First-principles data

* diamond cubic Si [Fd-3m], Au on Si's site next to interstitial Li, net spin 2 μB at charge 0 and 1 μB at charge -1: r2SCAN (remark: the spin is unsure; such values missed their lab check) full width at half maximum of the emission band at 0 K for electron capture at charge 0 0.03 eV, emission bandwidth at 0 K for hole capture by a center of charge -1 0.09 eV
* the gas-phase dissociative ionization e⁻ + Co(CO)2(NO)(SMe2) → Co(CO)2(NO)⁺ + Me2S + 2 e⁻: PBE0-D3(BJ)//ωB97X-D3(BJ) (remark: not checked against measurements) thermochemical threshold Eth(0 K) 8.73 eV
* RuCp adsorbed on Al-terminated RuAl(100) precovered with 7.4 Al per nm², 1.07 nm² cell: rev-vdW-DF2 (remark: this method missed its lab check on clean surfaces) formation energy E_f with respect to solid ruthenium and gaseous CH4 and H2 3.65 eV, adsorption energy penalty vs. the clean surface (positive = weaker binding) -1.13 eV
* cubic hafnium(III) nitride [Fm-3m], osmium in an interstitial position (Os_i): optB86b-vdW on r2SCAN geometries (remark: not checked against measurements; it pushes an atom of N off its site) solution energy of Os relative to bulk Os 10.47 eV
* reaction NiCp(NO)(g) + 23/4 O2(g) → Ni(s) + 5 CO2(g) + 1/2 N2(g) + 5/2 H2O(g): ωB97M(2) with measured sublimation enthalpies (remark: the same calculation in ωB97M-V missed its lab check) ΔH_rxn(298 K) -27.29 eV
* sulfur-vacancy–hydrogen complex near the interface of amorphous-HfO2-capped monolayer WS2, 1.5 Å into the monolayer WS2 from interface 1: TASK (remark: one site in one model; one charge is only metastable; the passivant doesn't stay bonded at the defect; its depth differs with its charge; the same calculation in HSE06 missed its lab check) Fermi level at the 0/-1 charge-state crossover, relative to the monolayer WS2 VBM 1.86 eV, Fermi level at the -1/-2 charge-state crossover, relative to the monolayer WS2 VBM 2.09 eV
* amorphous In-Ga-Zn-O (In:Ga:Zn = 1:3:2), O atom (bonded to 2 Ga and 2 Zn; 3.09 Å from the defect) at interstitial H (charge -1; as H on metal; nearest metals Zn at 1.7 Å, Zn at 1.7 Å, Ga at 2.6 Å, Ga at 3.0 Å and Zn at 3.6 Å): r2SCAN (remark: not checked against measurements; a learned potential made the glass; usually not the lowest form at this charge; without the cell's charged background, about 0.2 eV higher per unit of positive charge; with the core hole its sign may differ) initial-state O 1s core-level shift (CLS) from the mean O binding energy in the defect-free film 0.57 eV, defect-induced initial-state shift in the O 1s binding energy of the same atom -0.06 eV
* O-vacancy defect near the SiO2–4H-SiC(1-100) interface, 4.4 Å into the amorphous SiO2 from interface 1, at a site bonded to 2 Si: HSE06 (remark: one site in one model) spin-only total magnetic moment of the supercell, charge state +2 0.00 Bohr magnetons, shortest distance between Si atoms on opposite sides of the vacancy, charge state +2 4.60 Å